formula; space group; system; method; remark; result
WCrO6; Pmm2; -; r2SCAN meta-GGA; doubtful: it includes the strain energy of another functional's geometry; formation energy -1.78 eV/atom
Mo2SeTe3; P-6m2; -1% biaxial strain in the (0001) plane; rev-vdW-DF2; -; "energy relative to the unstrained cell 2.640 meV/atom; mean in-plane stress, positive in tension -1.702 GPa"
monoclinic Na5MnO5; C2/c, #15; moments aligned ferromagnetically; r2SCAN meta-GGA; -; calculated band gap 1.25 eV
tetragonal SnPbGe2; P-4m2, #115; -; LDA (VWN); -; density of states within about 0.2 eV of the Fermi level 0.117 states/eV per atom
Sr2ZrNbO6; P4/mmm; -; SevenNet-l3i5 (machine-learned potential); -; volume 14.2 Å³/atom
tetragonal Ba3TaHf2O9; P4/mmm, #123; -; MACE-MPA-0 (machine-learned potential); -; "shear modulus (Hill average) 88.49 GPa; Young's modulus (Hill average) 223.9 GPa; elastic constant C11 299.4 GPa; elastic constant C12 88.48 GPa; elastic constant C13 89.31 GPa; elastic constant C33 296.2 GPa"
rhombohedral InGaSbAs; R3m, #160; -; PET-OMat-S (machine-learned potential); -; volume 30.2 Å³/atom
trigonal Sc2AlN3; P-3m1, #164; -; GW (G0W0 from PBE); -; calculated smallest direct gap 3.006 eV
tetragonal NaSrV2F11; I4/m, #87; -; PBE+U; -; formation energy -3.17 eV/atom
Au2CuSn; F-43m; at 1.5 GPa; optB86b-vdW; -; "density of states within about 0.2 eV of the Fermi level 0.268 states/eV per atom; mean Fermi velocity 9.227 10⁵ m/s"
monoclinic Ti2ZrMoSi4; Pm, #6; uniaxially strained by -3% along [001]; GGA-PBE; -; volume 15.2 Å³/atom
Mo2TiS5Se; P3m1; -; rVV10; -; density of states within about 0.2 eV of the Fermi level 0.206 states/eV per atom
cubic Ga4PN3; P-43m, #215; at the lattice parameters of Al4PN3; HSEsol; -; calculated smallest direct gap 0.710 eV
GeSe; -; sheet; HSE06 hybrid DFT; -; electron affinity 3.15 eV
orthorhombic Fe4TeSO12; Cmmm, #65; -; r2SCAN meta-GGA; -; magnetic moment 0.77 μB/atom
monoclinic vanadium diphosphide; C2/m, #12; -; SevenNet-0 (machine-learned potential); -; formation energy -0.64 eV/atom
perovskite RbMnF3; Pm-3m; -; GGA-PBEsol; -; formation energy -2.55 eV/atom
rhombohedral TiBiFe2O6; R3, #146; -; GGA-PBE; -; "lattice constant a 5.335 Å; lattice constant c 14.36 Å; density 6.538 g/cm³; mean distance to the nearest neighbour 1.999 Å; shortest distance from Fe to its first shell of neighbours 1.971 Å; longest distance from Fe to its first shell of neighbours 2.223 Å"
tetragonal BaSrHfSnO6; P4/nmm, #129; -; GGA-PBE; -; electron effective mass 0.31 m_e
VSnS4; P3m1; -2.25% biaxial strain in the (0001) plane, other dimensions held; GGA-PBEsol; -; largest spin moment on one atom 1.014 μB
hexagonal HfTaNi6; P-6m2, #187; -; GGA-PBEsol; -; density of states within about 0.2 eV of the Fermi level 0.464 states/eV per atom
trigonal Zn2SeTe; P3m1, #156; -; MACE-MPA-0 (machine-learned potential); without LO-TO splitting; highest zone-center phonon 190 cm-1
AgAu3Cu2Sn2; Pm; -1.5% biaxial strain in the (001) plane; GGA-PBE; -; "longest distance from Ag to its first shell of neighbours 3.094 Å; strain normal to the (001) plane 2.423 %"
rhombohedral LiInHf2O6; R3, #146; uniaxially strained by -2% along [0001]; WC; -; "energy relative to the unstrained cell 2.517 meV/atom; uniaxial stress, positive in tension -3.029 GPa"